First-principles data

Compound; System; Functional; Remark; Result
unmodified molybdenum (110); ordered monolayer of the alcohol C12H26O (R-OH → RO* + ½ H2, R = dodecyl), 4.09 molecules per square nanometre, with 2 in the computational cell; rev-vdW-DF2; not checked against measurements; "grafting energy per molecule from the vapour onto the ungrafted surface (favourable when negative) -2.63 eV; areal reaction energy ΔE/A (uncoated surface and gas as reference, ΔE < 0 favorable) -10.8 eV/nm²; work function Φ of the uncoated substrate 4.84 eV"
clean α-Al2O3(0001) surface; ordered monolayer of the carboxylic acid C11H5F17O2 (R-COOH → RCOO* + H*, R = 1H,1H,2H,2H-perfluorodecyl, H* on a surface anion), 3.41 molecules per square nanometre, with 2 in the computational cell; rev-vdW-DF2; "not checked against measurements; includes a rearrangement of the surface"; "grafting energy per molecule from the vapour onto the ungrafted surface (favourable when negative) -2.93 eV; areal reaction energy ΔE/A (uncoated surface and gas as reference, ΔE < 0 favorable) -10.0 eV/nm²"
bare (001) surface of the monoclinic polymorph of HfO2; ordered monolayer of the phosphonic acid C10H6F17O3P (R-PO(OH)2 → RPO3H* + H*, R = 1H,1H,2H,2H-perfluorodecyl, H* on a surface anion), 3.79 molecules per square nanometre, with 1 in the computational cell; optB88-vdW on rev-vdW-DF2 geometries; "not checked against measurements; includes a rearrangement of the surface"; grafting energy per molecule from the vapour onto the ungrafted surface (favourable when negative) -4.80 eV
unmodified copper (111); ordered monolayer of the thiol C2H6S (R-SH → RS* + ½ H2, R = ethyl), 4.55 molecules per square nanometre, with 1 in the computational cell; BEEF-vdW on rev-vdW-DF2 geometries; "not checked against measurements; without the metal adatoms that real thiolates bind"; grafting energy per molecule from the vapour onto the ungrafted surface (favourable when negative) -0.82 eV